trigonal Sr3Ca5Ni [P3m1] was studied in DFT-PBE, where its density equals 2.28 g cm⁻³, its E_hull (compound itself excluded from the hull) equals 13 meV per atom, its cohesive energy of the solid equals 2.15 eV atom⁻¹ and its DOS(E_F) equals 0.84 per eV per atom.